crystal & symmetry & functional & result \\
\hline
Mo(NH$_{3}$)$_{4}$O(OH)·2H$_{2}$O & #8 & r2SCAN+rVV10 & crystal density 1.89 g/cm^3; ΔE vs. competing phases 55 meV/atom; cohesive energy 3.61 eV per atom \\
Ag2HfIrO5 & Cmc2_1 & r²SCAN & calculated VBM–CBM gap 0.00 eV \\